Calculated properties

| formula | symmetry | theory | E_f [eV/atom] |
|---|---|---|---|
| Ge4 S1 Te3 | Pmn21, orthorhombic | r2SCAN+rVV10 | -0.05 |
| Ga1 Mn1 S4 Sc1 | Imma, orthorhombic | DFT (r2SCAN) | -1.37 |
| Ag2 S4 Sn1 Zn1 | I-42m, tetragonal | hybrid DFT (HSE06) | -0.49 |
| LuRu2Si2 | I4/mmm | DFT (r2SCAN) | -0.92 |
| As1 Ni1 Sc2 | P21/m, monoclinic | r2SCAN+rVV10 | -0.98 |
| Fe5Sn | P-3m1 | DFT (r2SCAN) | 0.05 |
| Cd2Co3O8 | C2/m | DFT (r2SCAN) | -1.19 |
| perovskite KMgH3 | - | r2SCAN+rVV10 | -0.38 |